crystal & space group & theory & remark & mixing enthalpy with respect to I4/m Al$_2$TeSe$_4$ and I4/m Ga$_2$TeSe$_4$ [meV/atom] \\
\hline
AlGaTeSe4 & I-4 & LDA & doubtful: it includes the strain energy of another functional's geometry & 1.364 \\